Computed values

* isolated neutral Ne–Nb diatomic system, lowest electronic state found: scalar-relativistic r²SCAN highest occupied orbital energy (1.8 Å apart) -3.21 eV, highest occupied orbital energy (2 Å apart) -3.29 eV, highest occupied orbital energy (2.2 Å apart) -3.37 eV, highest occupied orbital energy (2.4 Å apart) -3.45 eV, highest occupied orbital energy (2.6 Å apart) -3.51 eV
* diamond cubic elemental silicon, (Sn_Si + S_Si) complex, net spin 1 μB at charge +1 and 0 μB at charge 0: HSE06 mass-weighted displacement ΔQ between the charge states (+1/0) 0.39 amu^½ Å, largest displacement of an atom between the charge states (+1/0) 0.02 Å
* Sc(N(CH3)2)3 adsorbed on Al/Sc-terminated Al3Sc(111): detailed balance with unit sticking on rev-vdW-DF2 (remark: this method missed its lab check on binding energies) log10 of the desorption rate constant in s⁻¹ (200 °C) -8.5, log10 of the desorption rate constant in s⁻¹ (300 °C) -3.6, log10 of the desorption rate constant in s⁻¹ (400 °C) -0.1
* gas-phase dissociative electron attachment e⁻ + PO(OMe)2 → PO(OMe)⁻ + OCH3: r²SCAN-D4//ωB97X-D3(BJ) (remark: not checked against measurements) thermochemical threshold energy at 0 K 1.53 eV
* Ti(0001) with 3.4 Cl per nm² on its terrace, etch step *TiCl + *Cl → TiCl2(g) (the Ti is an adatom, and takes Cl from the terrace), 1.19 nm² cell: rev-vdW-DF2//r²SCAN+rVV10 (remark: not checked against measurements; its electronic state is in doubt; r2SCAN+rVV10's magnetism here may be an artefact) reaction energy (to the adsorbed products, before desorption) 0.09 eV, reaction energy (to the adsorbed product in its lowest form found) -0.13 eV
* Si0.5Ge0.5(100)-(2×1) with one H per dimer atom, after adsorption of 0.8 HCl per nm², 1.23 nm² cell: r²SCAN+rVV10 (remark: a rebuilt layer, which a real surface needn't reach; one random arrangement of the alloy; this method missed its lab check on level shifts) highest occupied level of the slab (relative to vacuum) -5.25 eV, lowest unoccupied level of the slab (relative to vacuum) -3.75 eV
* process H2O + SiF(OH)2(OSiH3) → HF + Si(OH)3(OSiH3) in the aqueous phase, undissociated molecules at 1 mol/L in pure water, no explicit solvent: ωB97M-V/C-PCM//B3LYP-D4 (remark: checked against only a few measurements) Gibbs energy of reaction at 25 °C 30.7 kJ/mol
* gas-phase electron-impact dissociative ionization AuCl(N2) + e⁻ → Au(N2)⁺ (rearranged) + Cl + 2e⁻: ωB97M-V//ωB97X-D3(BJ) (remark: not checked against measurements) thermochemical threshold energy at 0 K 11.96 eV
* the aqueous cleavage of the Si-F bond of Si(OH)2F-F by OH⁻, 3 further explicit waters, etchant at 1 mol/L, an alternative to the lowest path found, associative path: LC-ωPBE-D3(BJ)/SMD//B3LYP-D4 (remark: this method missed its lab check) Gibbs energy barrier at 25 °C (largest rise from the reactants or any minimum reached first) 55.7 kJ/mol
* MeNH2 adsorbed on bare monoclinic ZrO2(-111), coverage 0.75 per nm², intact: r²SCAN+rVV10 deformation energy of the surface 0.26 eV, deformation energy of the adsorbate 0.03 eV, interaction energy of the deformed adsorbate and surface -1.78 eV, nonlocal dispersion term of the adsorption energy -0.25 eV
* 3-layer stack of MoSi2N4 in AbBcBbA CaAbAaC AcCbCcA stacking, sites lettered from the bottom, anions in capitals: r²SCAN+rVV10 (remark: not checked against measurements) mean electrostatic potential at layer 2's atoms minus layer 1's (from the bottom) -120.8 mV, electron transfer upward from layer 1 to layer 2 2.62 ×10¹² cm⁻², mean electrostatic potential at layer 3's atoms minus layer 2's (from the bottom) -5.4 mV, electron transfer upward from layer 2 to layer 3 0.00 ×10¹² cm⁻²
* single Li atom on freestanding 1H-WSe2 monolayer with one Se vacancy in the top Se layer: rev-vdW-DF2 on r²SCAN+rVV10 geometries (remark: not checked against measurements; the path crosses beside the opening) barrier to pass through the sheet from where it lands (from above) 3.73 eV, barrier to pass through the sheet from where it lands (from below) 3.26 eV
* isolated neutral Ga–Bi diatomic system, lowest electronic state found, spin-unrestricted: scalar-relativistic r²SCAN (remark: spin-contaminated, so the true ground state's may differ) net number of unpaired spins (0.4 Å apart) 0.00, net number of unpaired spins (0.45 Å apart) 0.00, net number of unpaired spins (0.5 Å apart) 0.00
* a-In-Ga-O (cation ratio In:Ga = 1:2), Ga atom (bonded to 5 O; 3.49 Å from the defect) at an O vacancy (charge 0; the missing O was bonded to 1 In and 2 Ga; nearest metals Ga at 1.6 Å, Ga at 1.7 Å, In at 2.2 Å, In at 3.3 Å and Ga at 3.5 Å): LAK on r²SCAN geometries (remark: such values missed their lab check; a learned potential made the glass) quadrupole coupling C_Q of ⁷¹Ga -10.0 MHz
* Y5Ru2 [C2/c], r2SCAN structure, axes b < c < a: PBEsol + Boltzmann transport with a constant mean free path (remark: the same calculation in r2SCAN missed its lab check) ordinary weak-field Hall coefficient at 295 K (negative if electron-like) (averaged over directions) -6.36 ×10⁻¹⁰ m³/C
* gaseous CdMe⁺, singlet, cation of: methylcadmium: ωB97X-D3(BJ) Cd-C distance 2.141 Å
* sinoite (disilicon dinitride oxide), Mg_Si center: r2SCAN (remark: this charge state isn't settled) distance from the Mg atom to its nearest neighbour, O (charge +4) 1.89 Å, displacement of the Mg atom from the lattice site (charge +4) 3.08 Å, distance from the Mg atom to its nearest neighbour, O (charge +2) 1.89 Å, displacement of the Mg atom from the lattice site (charge +2) 3.18 Å, distance from the Mg atom to its nearest neighbour, O (charge 0) 1.80 Å, displacement of the Mg atom from the lattice site (charge 0) 0.26 Å
* β-trisilicon tetranitride, (H_i + Mg_Si) complex, charge 0, Cs symmetry, local vibrational mode: the 2nd highest of 3 found about its light atoms, a bend or wag of H across its bond to N: r2SCAN (remark: may lie within the host's longitudinal optical band) harmonic wavenumber 1152 cm-1, harmonic wavenumber (¹⁵N in place of ¹⁴N at an N 1.03 Å from the defect's H) 1146 cm-1
* amorphous 2:1:2 indium-gallium-zinc oxide, Zn atom (bonded to 5 O at 1.94 to 2.47 Å), defect-free, quenched sample 1: r²SCAN with semicore states (remark: such values missed their lab check; a learned potential made the glass) quadrupole coupling C_Q of ⁶⁷Zn 44.7 MHz
* bare Mo(110), reaction InMe3 → InMe2* + Me* (InMe3 = trimethylindium) at a full inhibitor layer of aniline (bound by aniline → C6H6N* + ½ H2; 2.6 per nm²), 1.54 nm² cell: rev-vdW-DF2//r²SCAN+rVV10 (remark: not checked against measurements; an unconfirmed saddle) transition-state energy (relative to the separated reactants) 1.25 eV
* amorphous Ta2O5 with 4.7 OH per nm², reaction OH* + BuSH → SBu* + H2O (BuSH = butanethiol), 1.27 nm² cell: HSE06-D3(BJ)//r²SCAN+rVV10 (remark: r2SCAN+rVV10 missed its lab check on barriers; a lower path may exist; one patch of a glass that a learned potential made; the slab has a lower form) activation barrier (from the adsorbed state) 1.10 eV, transition-state energy (relative to the separated reactants) -0.27 eV
* the gas-phase dissociative electron attachment e⁻ + HfF3(NH3) → HfF3⁻ + NH3: CCSD(T)//ωB97X-D3(BJ) (remark: not checked against measurements) thermochemical threshold energy at 0 K -0.44 eV
* bixbyite In2O3 [Ia-3], Y on In's site, charge +1, spin 1/2, on the In site with 6 O at a mean 2.19 Å, about C2 symmetry, nucleus: In with 6 O at 2.12 to 2.23 Å, 4.96 Å from the atom with the most spin, mean of 2 alike: DD-PBE0 on HSE06 geometries quadrupole coupling eQVzz/h of ¹¹⁵In -129 MHz, net spin on the atom (in its Voronoi cell) 0.000 electrons
* O vacancy with added H near the interface of SiO2 on Si(001) (model 2), 0.8 Å into the Si from interface 1: r2SCAN (remark: one site in one model; not checked against measurements) binding energy (positive if bound) relative to a free H atom (Fermi level at the VBM of Si) 2.00 eV